crystal; symmetry; case; theory; remark; result
tetragonal MgPd2Ag; P4/mmm, #123; -; r²SCAN+rVV10; -; "DOS within ~0.2 eV of EF 0.227 states/eV per atom; Fermi velocity averaged over the Fermi surface 9.672 10⁵ m/s"
BeZnCd4Se6; Cm; -; GGA-PBEsol; -; "reciprocal of the direction-averaged inverse hole effective mass 0.248 mₑ; modulus of rigidity (Hill average) 20.52 GPa; VRH Young's modulus 55.01 GPa; Poisson's ratio from the Hill-averaged bulk and shear moduli 0.341; polycrystalline longitudinal sound velocity 3.907 km/s"
orthorhombic In3TiAl2Sb6; Pmm2, #25; -; HISS; -; volume per atom 32.2 A^3/atom
monoclinic Hf2TaN3; C2/m, #12; -; r²SCAN+rVV10; -; DOS within ~0.4 eV of EF 0.311 states/eV per atom
hexagonal RbIn2TlSe4; P-6m2, #187; biaxial ε∥ = +2%, (10-10) plane; r²SCAN; -; volume per atom 28.7 A^3/atom
ScHfTi2O4; P2/m; -; HSE; -; theoretical band gap 0.00 eV
trigonal AuCuGa; P3m1, #156; -; MACE-MPA-0 (machine-learned potential); -; "elastic tensor component C11 141.0 GPa; elastic tensor component C12 85.94 GPa; elastic tensor component C13 71.60 GPa; elastic tensor component C33 132.9 GPa; elastic tensor component C44 7.21 GPa"
Ba4SeTe3; Cmmm; -; DFT-LDA; -; reciprocal of the direction-averaged inverse hole effective mass 0.428 mₑ
trigonal Ni2AlSi2; P-3m1, #164; -; r²SCAN+rVV10; -; formation energy per atom -0.43 eV atom⁻¹
rhombohedral NaSnAs; R3m, #160; -; DFT-LDA; -; formation energy per atom -0.31 eV atom⁻¹
monoclinic BaBiO3; C2/m; -; MACE-MPA-0 (machine-learned potential); -; formation energy per atom -1.98 eV atom⁻¹
tetragonal ordered PdNi2Zn0.5Cd2.5; I4/mmm, #139; -; rev-vdW-DF2; doubtful: it includes the strain energy of another functional's geometry; formation energy referenced to the P4/mmm phases of PdNi2Zn3 and PdNi2Cd3 11.27 meV per atom